Calculated properties

compound  space group  case  theory  calculated E_g(surface) [eV]
gamma-barium metaphosphate  -  (10-1) surface plane, outermost layer 2 O, subsurface O  r2SCAN  5.83
MgAlO(PO4)  P21/c, no. 14  (100) surface plane, outermost layer Mg, subsurface O  r2SCAN  5.16
tetragonal CsPb2Cl5  -  (001) surface plane, outermost layer a half layer of Cs, subsurface 2 Cl  r²SCAN+rVV10  4.21
lanthanum bismuth sulfide La4Bi2S9  Pnma, no. 62  (201) surface plane, outermost layer LaS, subsurface S and La  r²SCAN+rVV10  0.86
CrF5  Pbcm  (010) surface, ending in 2 F over F and Cr  r²SCAN+U+rVV10  1.08
CoAuS2  R-3m  (11-20) surface, ending in CoAuS2 over CoAuS2  r2SCAN  0.35
calcium scandium sulfide CaSc2S4  Pnma, no. 62  (001) surface plane, outermost layer S, subsurface CaS  r2SCAN  1.65
BaSeF  C2/m, no. 12  (10-1) surface plane, outermost layer Ba, subsurface Se  r²SCAN+rVV10  2.15
Y3Si2O8Cl  Pnma, no. 62  (100) surface plane, outermost layer YO2, subsurface 2 O  r2SCAN  2.76
YAgTeS  R-3m, no. 166  (0001) surface plane, outermost layer Ag, subsurface Te  r²SCAN+rVV10  1.34
iron aluminum fluoride FeAl2F9  P-3m1, no. 164  (0001) surface plane, outermost layer a half layer of F, subsurface Al  r²SCAN+U  2.84
moly disulfide  P63/mmc, no. 194  (0001) surface plane, outermost layer S, subsurface Mo  r²SCAN+rVV10  1.33
C6H8CdN10O4  C2/c, no. 15  (11-1) surface plane, outermost layer H (out of NH), subsurface H (out of CH), N (out of ON), Cd, O (out of ON), C (out of CH), CO, N (out of NH) and NH2  r²SCAN+rVV10  3.81
rhodonite (manganese(II) metasilicate)  -  (1-11) surface plane, outermost layer O (out of MnO2), subsurface Mn (out of MnSiO2), O (out of MnO), Mn (out of MnO), SiO2 (out of MnSiO2), O, MnO (out of MnO2) and MnSiO  r²SCAN+U  3.14
cesium silver fluoride CsAgF3  I4/mcm, no. 140  (110) surface plane, outermost layer a half layer of Cs, subsurface F  r2SCAN  0.22
KNiPO4·H2O  Pmn21  (100) surface, ending in O over H  r²SCAN+U  3.23
RuAl2  Fddd  (111) surface, ending in Al over Al and Ru  r2SCAN  0.00
scandium chromium nitride ScCrN2  R-3m, no. 166  (10-11) surface plane, outermost layer a half layer of N, subsurface a half layer of Cr, a half layer of N and Sc  r2SCAN  0.48
chalcopyrite cadmium tin diphosphide  -  (103) surface plane, outermost layer a half layer of P, subsurface Sn, P and Cd  r²SCAN+rVV10  0.81
Bi3O2Se3  I4/mmm, no. 139  (101) surface plane, outermost layer Bi, subsurface O, Se and Bi  r²SCAN+rVV10  0.18
MnFeO(BO3)  Pnma  (010) surface, ending in MnFeO(BO3) over MnFeO(BO3)  r²SCAN+U  0.32
La3BeAlS7  P63  (10-10) surface, ending in half a plane of Al over S  r2SCAN  2.53
Ba2Sb3  P21/c  (001) surface, ending in half a plane of Ba over half a plane of Ba and Sb  r²SCAN+rVV10  0.52
KCdCl3  Pnma  (001) surface, ending in Cl over Cd  r²SCAN+rVV10  3.83